Computed values

Within GAM, the (010) surface plane of zinc tungstate (ZnWO$_{4}$) in P2$_{1}$/c (t$_{film}$ = 9.3 Å) is found to have an ionization energy of 7.39 eV.
Cs$_{2}$PtF$_{4}$Cl$_{2}$(100) surface in I4/mmm (t$_{film}$ = 7.0 Å) was studied in HSE06, where its ionization energy equals 7.84 eV.
A Se atom occupying an O lattice site in a sheet of Ge$_{2}$O$_{3}$ (substitution level 1/18) was studied in LDA (remark: doubtful), where its ionization energy equals 5.90 eV.
YWN$_{3}$(010) surface in C2/m (t$_{film}$ = 7.1 Å) was studied in MS-PBEl, where its ionization energy equals 4.55 eV.
Within HSEsol, Pb$_{4}$SnSe$_{2}$Te$_{3}$(100) surface in I4mm (t$_{film}$ = 8.9 Å) is found to have an ionization energy of 4.82 eV.
KBa$_{2}$BiO$_{5}$(100) surface in Immm (t$_{film}$ = 8.6 Å) was studied in HSE06, where its ionization energy equals 4.90 eV.
An atomically thin sheet of MgSnSi$_{2}$O$_{6}$ in R3 (layer number N = 1) was studied in PBEsol+D3(BJ) (remark: doubtful), where its ionization energy equals 4.60 eV.
ZrPd$_{2}$O$_{6}$(11$\bar{2}$0) surface in P$\bar{3}$1m (t$_{film}$ = 10.2 Å) was studied in r2SCAN+D3(BJ), where its ionization energy equals 6.87 eV.
The (100) surface of AgPbSeF in P4/nmm (6.1 Å film) was studied in r2SCAN, where its ionization energy equals 4.31 eV.
Pb$_{4}$CdS$_{3}$Se$_{2}$(11$\bar{2}$0) surface in R3m (t$_{film}$ = 8.3 Å) was studied in PBEsol, where its ionization energy equals 4.81 eV.
Ga$_{3}$AlP$_{3}$As(010) surface in Pmm2 (t$_{film}$ = 9.7 Å) was studied in PBEsol, where its ionization energy equals 5.27 eV.
The (010) surface plane of cesium tribromide (CsBr$_{3}$) in Pnma (t$_{film}$ = 13.1 Å) was studied in PBEsol, where its ionization energy equals 6.03 eV.
Ag$_{2}$SnS$_{2}$Te(100) surface in Cmc2$_{1}$ (t$_{film}$ = 12.3 Å) was studied in LDA, where its ionization energy equals 5.42 eV.
Within TASK, Rb$_{2}$ReI$_{6}$(111) surface in Fm$\bar{3}$m (t$_{film}$ = 6.5 Å) (remark: not the ground state) is found to have an ionization energy of 5.92 eV.
Within HSE06, CaNi$_{2}$O$_{5}$(100) surface in Pmmn (t$_{film}$ = 5.4 Å) is found to have an ionization energy of 5.74 eV.
Within r2SCAN, Mg$_{2}$Cd$_{3}$STe$_{4}$(100) surface in Imm2 (t$_{film}$ = 9.0 Å) is found to have an ionization energy of 5.94 eV.
In$_{5}$N$_{2}$PAs$_{2}$(11$\bar{2}$0) surface in R3m (t$_{film}$ = 7.9 Å) was studied in PBEsol, where its ionization energy equals 5.12 eV.
Within PBEsol, the (100) surface of KTlS in P21/m (5.6 Å film) is found to have an ionization energy of 3.50 eV.
Within WC, BaCuBi(110) surface in I4$_{1}$md (t$_{film}$ = 10.0 Å) is found to have an ionization energy of 3.14 eV.
Li$_{2}$BrI(010) surface in Cm (t$_{film}$ = 6.5 Å) was studied in r2SCAN, where its ionization energy equals 6.75 eV.
MnBiO$_{4}$(110) surface in I4$_{1}$/amd (t$_{film}$ = 5.1 Å) was studied in r2SCAN, where its ionization energy equals 5.80 eV.
Al$_{2}$BP$_{2}$As(100) surface in I$\bar{4}$m2 (t$_{film}$ = 3.6 Å) was studied in HSE06@PBE, where its ionization energy equals 5.63 eV.
Within r2SCAN+rVV10, LaO$_{2}$(010) surface in Immm (t$_{film}$ = 13.2 Å) is found to have an ionization energy of 4.99 eV.
AgTl$_{3}$Te$_{2}$(100) surface in P2$_{1}$/c (t$_{film}$ = 9.9 Å) was studied in PBEsol, where its ionization energy equals 4.51 eV.
AlB$_{2}$As$_{3}$(100) surface in I$\bar{4}$m2 (t$_{film}$ = 3.5 Å) was studied in HSE06, where its ionization energy equals 5.16 eV.
The (110) surface of GaAlNAs in P2221 (7.1 Å film) was studied in TM, where its ionization energy equals 4.98 eV.
Within HSE06, double perovskite Ca$_{2}$CoTeO$_{6}$(010) surface (t$_{film}$ = 5.6 Å) is found to have an ionization energy of 5.89 eV.
ScGa$_{2}$AlO$_{6}$(001) surface in C2/c (t$_{film}$ = 10.3 Å) was studied in HISS, where its ionization energy equals 8.23 eV.
Within r2SCAN+D3(BJ)-ATM, LiLuTe$_{2}$(11$\bar{2}$0) surface in P$\bar{3}$m1 (t$_{film}$ = 8.4 Å) is found to have an ionization energy of 5.56 eV.
Within LDA, Cd$_{5}$STe$_{4}$(010) surface in Cm (t$_{film}$ = 9.0 Å) is found to have an ionization energy of 5.60 eV.
Within PBEsol, the (10-11) surface of Ce2N2Se in P-3m1 (12.1 Å film) is found to have an ionization energy of 2.75 eV.
Within HISS+SOC, a (100)-oriented film of SrTiN$_{2}$ (around 10 Å in thickness) is found to have an ionization energy of 4.26 eV.